DFT results

Compound; Space group; System; Theory; Remark; Result
beta-trisilicon tetranitride; -; Si_N-Al_Si complex, N site surrounded by 3 Si atoms averaging 1.74 Å away, m_tot(q = -1) = 1 μB, m_tot(q = -2) = 0 μB; r2SCAN meta-GGA; "one charge is never the lowest (negative U); the pair isn't bound at some charges; from an extrapolated curve; such barriers missed their lab check, and real ones can be far lower"; classical hole-capture energy barrier from the crossing of the configuration-coordinate curves, initial charge -2 1.41 eV
O interstitial in an amorphous Ga-Zn mixed oxide (Ga:Zn = 1:1 by moles of metal); -; site that relaxes to a peroxide ion in charge state 0, with one O bonded to two Ga at 1.92 and 1.93 Å and the second O to two Zn at 2.04 and 2.13 Å; HISS; "a learned potential made the glass; not checked against measurements, and a related check on crystals missed; a single hole may be bound too weakly; one site in one model; may include the glass's own relaxation; includes a lasting rearrangement of the glass; a lower form of another sort isn't counted"; "(-/2-) CTL below the CBM 2.57 eV; (-/2-) CTL above the VBM 1.19 eV"
BN; F-43m; S on N's site next to a vacancy of B, charge +1, spin 1/2, about Cs symmetry, nucleus: B with 4 N at 1.53 to 1.56 Å, 1.53 Å from the atom with the most spin, mean of 2 alike; HSE06 hybrid DFT; may be spin-contaminated; "boron-11 quadrupole coupling constant (QCC) -0.18 MHz; Voronoi spin population of the atom -0.007 electrons; atomic s spin population ρ_s (PAW sphere) -0.004 electrons; l = 1 component of the spin population in the atom's PAW sphere -0.012 electrons"
amorphous In-Ga-Zn oxide (In:Ga:Zn = 5:1:6); -; O atom (bonded to 1 In and 3 Zn at 1.98 to 2.11 Å), defect-free, quenched sample 6; LAK on r²SCAN geometries; "such values missed their lab check; a learned potential made the glass"; ¹⁷O C_Q -2.95 MHz
rutile tin(IV) oxide; P4₂/mnm, tetragonal; In_Sn-Ga_Sn complex, charge -1, spin 1/2, about Cs symmetry, nucleus: Ga with 6 O at 1.91 to 2.13 Å, part of the defect, 2.13 Å from the atom with the most spin; PBEsol on HSE06 geometries; -; "⁶⁹Ga nuclear quadrupole coupling eQV_zz/h -6.49 MHz; Voronoi spin population of the atom -0.006 electrons"
NbAl₃ (niobium trialuminide); I4/mmm, tetragonal; magnesium diffusing by the vacancy mechanism, substituting for Al, as a complex with a vacant Al site; RPBE on r²SCAN geometries; "not checked against measurements; activation energies built on it missed their lab check"; "activation energy for migration within the (001) plane 0.97 eV; E_m (3D), upper bound 1.35 eV; E_saddle,max (solute hops) − E_min (solute–vacancy pair) 0.79 eV"
rhombohedral LaAlO3; R-3c; Fe on Al's site, in its lowest form at each charge; HSE06 hybrid DFT; "rough, as the host's stress is far from linear; the supercell may bias an open shell's anisotropy; not checked against measurements"; "formation energy sensitivity to equibiaxial tensile strain in the (001) plane for the defect with charge 0, ∂E_form/∂ε -144 meV/%; formation energy change per unit tensile strain under [100] uniaxial stress, defect charge 0 -32 meV/%"
oxygen vacancy in 2:1:1 amorphous In-Ga-Zn oxide (In:Ga:Zn cation ratio); -; realization no. 1 of the 171-atom cell; HSE06 (relaxed in HSE06) + transition-state theory with r²SCAN prefactors; "a learned potential made the glass; not checked against measurements; corrected for the glass's own relaxation"; log10 D_0 (cm²/s), q = +2, 100–400 °C -0.6
clean m-ZrO₂(001); -; "C atom (in C2H5S; bonded to 3 H and C) of reacted EtSH (split into C2H5S (on Zr) and H (on O)), surface coverage 0.93 nm⁻²"; r²SCAN ΔSCF on r²SCAN+rVV10 geometries; "not checked against measurements; the surface is metastable, as it has a lower form; other products may be lower"; "ΔE_B(C 1s) relative to C bonded to 3 H and C in C2H5SH(g) -0.96 eV; initial-state part of the C 1s shift (relative to C bonded to 3 H and C in gaseous EtSH) 0.19 eV; final-state (screening) part of the C 1s shift (relative to C bonded to 3 H and C in gaseous EtSH) -1.15 eV"
InGaZnO4; P2/m; Zn on Ga's site next to a vacancy of Ga, with its cations ordered, net spin 3 μB at charge +1 and 2 μB at charge 0, in a metastable form at charge +1; HISS; "the same atoms are lower as another defect; from an extrapolated curve; such values missed their lab check"; "lattice relaxation energy in charge state +1, starting from the relaxed structure of charge state 0 1.10 eV; Huang-Rhys parameter for charge state +1, from the relaxed geometry of charge state 0 44"
wurtzite AlN; P63mc; Ge on Al's site next to interstitial N, charge -1, spin 1/2, about Cs symmetry, nucleus: Al with 4 N at 1.87 to 1.89 Å, 4.94 Å from the atom with the most spin, mean of 2 alike; r²SCAN on HSE06 geometries; this charge is never the stable one; "e²qQ/h of ²⁷Al 2.17 MHz; Voronoi spin population of the atom 0.005 electrons"
vacant O site with 2 additional F near the a-HfO₂/a-SiO₂ interface (model #2); -; 1.0 angstroms inside the HfO₂ (amorphous) from interface 1; HISS; "one site in one model; shallow levels aren't counted"; charge state stable throughout the band gap of amorphous HfO₂ 0.00 e
amorphous oxide of In and Ga in the atomic ratio 3:1; -; "O atom (bonded to 4 In; 2.67 Å from the defect) (the higher in shift of 2 such) at an O vacancy holding two H (charge 0; as two H on metals; the missing O was bonded to 3 In and 1 Ga; nearest metals In at 2.1 Å, Ga at 2.2 Å, In at 2.3 Å, In at 2.4 Å and In at 3.3 Å)"; r2SCAN meta-GGA; "not checked against measurements; a learned potential made the glass; with the core hole its sign may differ"; "initial-state O 1s binding energy relative to the average for oxygen in the defect-free film 0.24 eV; defect-induced initial-state shift in the O 1s binding energy of the same atom 0.11 eV"
V₂N (divanadium nitride); P-31m, trigonal; interstitial lithium diffusion; optB86b-vdW on r²SCAN geometries; not checked against measurements; "migration barrier in all three dimensions 1.09 eV; solution energy at the highest saddle point, relative to bulk Li 4.72 eV"
reaction SiCH3* → CH3* + Si* on Ni-terminated δ-Ni2Si(100) (axes b < a < c) precovered with 13.4 Si per nm²; -; supercell area of 1.05 nm²; RPBE//rev-vdW-DF2; "not checked against measurements; the surface itself rearranges"; reaction energy for separately adsorbed reactants and products -0.49 eV
rearranged form of bare monoclinic HfO2(001), then modified (O replaced by 2 F: 5.7 per nm²); -; recoil ejection of HfF4 from the surface, kick along the outward normal to the group HfF4 as a whole with ligands that it shared with its neighbours, which has 3 Hf-O and 3 F-Hf bonds to the surface and whose Hf lies 1.69 Å below the highest atom, 1.06 nm² cell at 0 K, one trajectory after a recoil of 11.91 eV; r²SCAN molecular dynamics; may be off, as the trajectory didn't conserve energy well; "net spin moment inside the atomic spheres of the HfF₄ at 20.04 fs 0.00 Bohr magnetons; net spin moment inside the atomic spheres of the HfF₄ at 38.04 fs 0.00 Bohr magnetons; net spin moment inside the atomic spheres of the HfF₄ at 62.04 fs 0.00 Bohr magnetons; net spin moment inside the atomic spheres of the HfF₄ at 89.04 fs 0.00 Bohr magnetons; net spin moment inside the atomic spheres of the HfF₄ at 123.65 fs 0.00 Bohr magnetons; net spin moment inside the atomic spheres of the HfF₄ at 164.52 fs 0.00 Bohr magnetons"
I adsorbed on clean Ge(100)-p(2×2) with tilted dimers, 4.7 atoms/nm²; -; removal of one surface atom as GeI2(g), 1.28 nm² supercell; HSE06//r²SCAN+rVV10; "not checked against measurements; an upper bound"; lowest-energy removal cost among the sites examined, any ligands taken off the surface 3.19 eV
α-cristobalite SiO₂(101) surface with 4.9 single silanol groups per nm²; -; "N atom (in CH6AlN2; bonded to H, N and Al; accepting an H bond from O) of the adsorbed product of the step O-AlMe2* + N2H4 → O-AlMe(NHNH2)* + CH4 (earlier: AlMe3 monomer binds at O-H and loses Me as CH4), surface coverage 0.61 nm⁻²"; PBEsol ΔSCF on r²SCAN+rVV10 geometries; "its lab check passed, but had no case like this; the product may have lower forms"; E_B(N 1s) (adsorbate-free surface E_vac = 0, calibrated to one experimental line) 405.13 eV
I-substituted H:Si(100)-(2×1) (6.8 I/nm² replacing H, originally one H per dimer atom); -; recoil ejection of SiI from the surface, kick along the outward normal to the group SiI as a whole, which has 3 Si-Si bonds to the surface and whose Si lies 2.45 Å below the highest atom, 1.18 nm² cell at 0 K, one trajectory after a recoil of 27.43 eV, the departing fragment being the kicked atoms with any ligands that hung on them, less any that have broken away; r²SCAN molecular dynamics; -; "elevation gain of the departing fragment at 67.3 fs 3.56 Å; elevation gain of the departing fragment at 77.73 fs 4.07 Å; elevation gain of the departing fragment at 88.36 fs 4.58 Å; elevation gain of the departing fragment at 134.21 fs 5.04 Å; elevation gain of the departing fragment at 147.35 fs 5.54 Å"
wurtzite Al₀.₆₇Sc₀.₃₃N(0001) capacitor with short-circuited Mo(110) electrodes; -; 8 cation planes thick, ordered alloy with zigzag chains of the rarer cation, bcc Mo strained to fit the film, abrupt single-domain model, with 1/3 N added for each outermost cation at its top interface, polarized toward the top interface; PBEsol on r²SCAN+rVV10 geometries; not checked against measurements; Δ(E_CBM − E_F) at the top interface relative to the stoichiometric termination 0.14 eV
the reaction SiC(CH3)(NCH3)2* → Me-amd* + Si* on Co(0001); -; Me-amd: N,N'-dimethylacetamidinate; optB88-vdW//rev-vdW-DF2; "the same calculation in rev-vdW-DF2 missed its lab check; no saddle was found on the path"; proposed-path barrier height above the adsorbed initial state 0.00 eV
TaN (tantalum(III) nitride); P-6m2, hexagonal; WC prototype, [2-1-13] tensile loading, all other stresses zero; r2SCAN meta-GGA; -; Young's modulus E in the linear elastic regime 616 GPa
the reaction SiF2N(CH3)2* → N(CH3)2* + SiF2* on Si-terminated HfSi(210) (axes b < c < a); -; -; rev-vdW-DF2; -; "TS N···Si distance (bond cleavage) 3.35 Å; magnitude of the imaginary vibrational wavenumber at the saddle point, slab kept rigid 26 1/cm; net atomic Bader charges summed over the adsorbate in the transition state -0.92 e; zero-point vibrational energy correction to the forward reaction barrier -0.06 eV"
a 2-atom Mg cluster on Al(111); -; unreacted with the surface; DFT (PBEsol); the same calculation in r2SCAN+rVV10 missed its lab check; relative energy of the upright or heaped isomer with respect to the flat-lying isomer 1.00 eV
the reaction Mo(CH2CHCHCH2)3* → Mo(CH2CHCHCH2)2(CH2CHCCH2)* + H* on Mo(110) precovered with 1.7 CH2CHCHCH2 per nm²; -; 1.75 nm² cell; harmonic transition-state theory on rev-vdW-DF2; "this method missed its lab check on clean surfaces' barriers; any barrier to entering the layer is left out; may be too fast, as any rise to the separated fragments isn't counted"; log10 of the reactive sticking coefficient at 300 °C, neglecting site blocking by the layer 0.0
N vacancy near the interface of Si₃N₄ on the polar faces of GaN; -; at a depth of 3.9 Å in GaN, measured from interface 1 between its Ga face (0001) and Si₃N₄; r2SCAN meta-GGA; "one site in one model; one charge is only metastable; the same calculation in HSE06 missed its lab check"; "thermodynamic charge-state transition energy (+3/+2) from the valence band top of GaN -0.06 eV; thermodynamic charge-state transition energy (+3/+1) from the valence band top of GaN -0.08 eV; thermodynamic charge-state transition energy (+2/+1) from the valence band top of GaN -0.09 eV; thermodynamic charge-state transition energy (0/-1) from the valence band top of GaN 2.51 eV"
(Ca, Ti)-codoped w-AlN with Ca on 8.33% and Ti on 8.33% of cation sites; -; (0001) film with ε_xx = ε_yy = +2% in the film plane, one Al₄₀Ca₄Ti₄N₄₈ SQS supercell, all dipoles reversed together via the layered hexagonal structure; DFT-LDA; "the same calculation in r2SCAN+rVV10 missed its lab check; real films switch at far lower fields"; "intrinsic coercive field from the maximum slope of the switching path, forward 20.3 MV/cm; backward-switching intrinsic E_c, from the steepest gradient of the energy–polarization path 18.9 MV/cm"
Cu (copper); Fm-3m, cubic; ordered Ni-for-Cu substitution (1 per 16 Cu sites), Cu₁₅Ni (charge state 0, space group Im-3m); r2SCAN meta-GGA; -; lattice constant a_avg expressed for the parent unit cell 3.564 Å
the reaction AlCl3* → AlCl2* + Cl* on Al-terminated RuAl(100) precovered with 5.6 Cl per nm²; -; 1.07 nm² cell; harmonic transition-state theory on rev-vdW-DF2; "this method missed its lab check on clean surfaces' barriers; the saddle has no imaginary mode on a rigid slab; the search may have missed a lower arrangement of the layer; may be too fast, as any rise to the separated fragments isn't counted"; "log10 k_fwd (s⁻¹) at 200 °C 7.0; log10 k_fwd (s⁻¹) at 300 °C 8.1; log10 k_fwd (s⁻¹) at 400 °C 8.8"
ordered Ga₀.₅Al₀.₅Sb; P-4m2, tetragonal; Rh_Al center, ordered phase of the alloy; r²SCAN+rVV10; "the spin is unsure; a lower state may be missing"; "number of singly occupied orbitals in the +1 charge state 1; on-site magnetic moment of Rh in the +1 charge state, integrated over the PAW sphere 0.37 Bohr magnetons"
4H-carborundum; P6₃mc, hexagonal; P_C-Cl_C complex, charge-state-specific ground-state geometry; DD-r²SCAN; not checked against measurements; "V_rel (q = -1, E_F = VBM) 27.1 Å^3; relaxation volume ΔV_rel of the -1 charge state, Fermi energy at the conduction band edge 26.6 Å^3; biaxial strain coefficient of the formation energy ((001) plane, tensile strain positive) in charge state -1, Fermi energy at the valence-band maximum -693 meV/%; rate of change of the formation energy with uniaxial-stress tensile strain along [100], q = -1, Fermi energy at the valence band edge, lowest value over orientations -293 meV/%; strain coefficient of the formation energy (tension positive) for uniaxial loading along [100] with free lateral relaxation, most positive over orientations, charge -1, Fermi level at E_V -244 meV/%"
amorphous oxide of Ga and Zn in the atomic ratio 1:2; -; "O atom (bonded to 2 Ga and 2 Zn; to 1 Ga and 2 Zn without the defect; 2.64 Å from the defect) at an O vacancy with one H 2.8 Å away (charge -1; as H on metal; the missing O was bonded to 3 Ga; the metals nearest to the vacant site are Ga at 1.5 Å, Ga at 1.6 Å, Ga at 2.5 Å, Zn at 3.3 Å and Zn at 3.7 Å)"; r2SCAN meta-GGA; "such values missed their lab check; a learned potential made the glass; metals trap two of the electrons, and in HSE06 such forms are almost never as stable as charge +1"; "¹⁷O C_Q 3.24 MHz; EFG asymmetry parameter η 0.43"